Computed values

Ni at the Σ9 symmetric tilt boundary with GB plane (114) and tilt axis [1-10] in bcc Mo, energetically preferred interstitial position, 0.84 nm² of boundary area per solute atom; DFT-r2SCAN (remark: this method missed its lab check); impurity segregation energy with respect to the substitutional position in bulk Mo (negative = attractive) -0.99 eV